Computed values

r²SCAN run on IGZO (InGaZnO4) (P2/m), complex of a Ga-on-Zn antisite and the O vacancy, with its cations ordered, on the O site with 3 In + 1 Zn neighbours at a mean 2.12 Å, net spin 0 μB at charge +3 and 1 μB at charge +2 (remark: one charge is never the lowest (negative U); the pair isn't bound at some charges) finished: mass-weighted lattice relaxation ΔQ between the +3 and +2 charge states = 3.42 amu^½ Å, largest atomic displacement between the +3 and +2 charge states = 0.17 angstrom
r2SCAN+rVV10 run on glassy SiO2 of low density, one N2 molecule, at one cell's bottleneck, centred 2.66 Å from the nearest atom of the undisturbed glass, closest contact N to O 2.74 Å (remark: not checked against measurements; the glass is a bond-switching model; what the saddle joins is unconfirmed; the barrier is only a lower bound for its path; one of the path's saddles is unconfirmed, so the barrier may be too low) finished: permeation energy barrier ΔE_perm (top of the easiest pathway through the glass, with the free gas as zero) = -0.08 eV, diffusion barrier (highest point on the lowest-barrier path through the glass, relative to the lowest-energy site) = 0.19 eV, zero-point energy (ZPE) correction to the energy barrier for permeation = 0.03 eV